compound; symmetry; theory; result; lab value
ST12 elemental silicon; -; r²SCAN; "onset of strong absorption (10 per μm) 2.076 eV; reflectance at 589 nm 53.03 %; refractive index at 589 nm 6.308; extinction coefficient at 589 nm 0.555; refractive index at 193 nm 0.923; extinction coefficient at 193 nm 2.784"; Si (Fd-3m): refractive index 3.4 (infrared)
Ru3Si2B2; Cmmm; r²SCAN; theoretical band gap 0.00 eV; -